Crystal; Symmetry; Case; Functional; Remark; Energy of substitution [eV]
Al2 As6 Ga5 Sb1; R3m, no. 160; Mg_Al (next to 4 As), sublattice concentration 1/6; BEEF-vdW; doubtful: it includes the strain energy of another functional's geometry; 0.45
β-HgS; F-43m; Pt substituting for Hg, 1 in 16; OFR2; doubtful: it includes the strain energy of another functional's geometry; 1.43
Zr4ZnGaC2; P-6m2; Nb substituting for Zr (site 1 of 2), 1 in 16; PBEsol; -; 0.15
palladium niobium sulfide (PdNb₂S₆); C2/m, no. 12; N_S (site 1 of 3), sublattice concentration 1/18; mBEEF; doubtful: it includes the strain energy of another functional's geometry; 2.05
calcium ruthenium rhodium carbide (CaRuRhC₂); I-4m2, no. 119; Pd_Ru, sublattice concentration 1/5; PBEsol; -; 0.63
indium selenide (In₃Se₄); R-3m, no. 166; Sr_In (3-fold site), sublattice concentration 1/12; optB88-vdW; doubtful; -2.68
scandium indium carbide (Sc₃InC); R-3m, no. 166; B_C, sublattice concentration 1/7; OFR2; doubtful: it includes the strain energy of another functional's geometry; 1.79
modified-fluorite ruthenia; -; Rh_Ru, sublattice concentration 1/8; HSE06; -; 0.22
Hf₄PdCu intermetallic; Cmmm, no. 65; Fe_Cu, sublattice concentration 1/6; PBEsol; -; 0.26
ordered In₀.₅Ga₀.₅As₀.₇₅Sb₀.₂₅; Fmm2, no. 42; Si_Sb, sublattice concentration 1/4; SOGGA; -; 0.84
wolframite-type ScTaO4; P2/c; Mo substituting for Ta, 1 in 4; PBEsol; -; 3.99
Ta3Nb2C2N3; P3m1; Zr substituting for Ta (site 1 of 3), 1 in 12; LDA; doubtful: it includes the strain energy of another functional's geometry; 0.31
LaGaGe; P3m1; Cu substituting for Ga, 1 in 8; PBEsol; -; 0.10
aluminium diboride; P6/mmm, no. 191; Mo_Al, sublattice concentration 1/24; PET-OMat-S (machine-learned potential); -; -1.31
B2 CoGa; Pm-3m, no. 221; Ta_Co, sublattice concentration 1/16; r2SCAN; doubtful: the cells may be in different spin or electronic states, so their differences needn't come from the stated change; 0.82
IrRhNi₂ intermetallic; P4mm, no. 99; Cu_Ni (next to 4 Ir and 8 Ni), sublattice concentration 1/16; LDA; doubtful: it includes the strain energy of another functional's geometry; 0.18
barium indium phosphide (Ba₃In₂P₄); C2/c, no. 15; As_P (site 1 of 2), sublattice concentration 1/16; PET-OMat-S (machine-learned potential); -; -0.13
YPd₅Al₂ intermetallic; Fmmm, no. 69; Ga_Al, sublattice concentration 1/8; N12; doubtful: it includes the strain energy of another functional's geometry; 0.36
ordered Mo₀.₅W₀.₅O₃; P4mm, no. 99; Nb_W, sublattice concentration 1/4; r2SCAN; doubtful; -0.14
ZnIn₂ intermetallic; Fm-3m, no. 225; Tl_In, sublattice concentration 1/16; MACE-MPA-0 (machine-learned potential); -; 0.17
Ba1 S3 Te1; Pnma, no. 62; Pb_Ba, sublattice concentration 1/8; LDA; doubtful: it includes the strain energy of another functional's geometry; 4.20
fergusonite LaNbO4; C2/c; In substituting for Nb, 1 in 4; PET-OMat-S (machine-learned potential); doubtful; 8.23
lanthanum copper gold arsenide (La₂Cu₃AuAs₄); C222, no. 21; Sb_As (site 3 of 3), sublattice concentration 1/12; PBEsol; -; 0.18
NbMo₃ intermetallic; P4/mmm, no. 123; Sn_Nb, sublattice concentration 1/8; PET-OMAD-S (machine-learned potential); -; 1.05